Formula	Space group	System	Functional	Largest long-lived d-shell local moment in the paramagnetic state [Bohr magnetons]	Largest equal-time local magnetic moment of any d shell [Bohr magnetons]
TiMoCoAl	F-43m	Nb substituting for Ti, 12.5% Nb	PBEsol+DMFT	0.539	1.740
Al1 B4 Mn3	Pmmm	C(B) (8-fold site), 1 out of 16	PBEsol+DMFT	1.424	2.244
ZrTiAs2Te2	Imm2	neutral Te-on-Ti antisite, 30-atom cell	PBEsol+DMFT	0.081	1.612
Cr1 La1 S3	Pnma	P(S) (next to 2 Cr), 1 out of 24	PBEsol+DMFT	3.176	3.385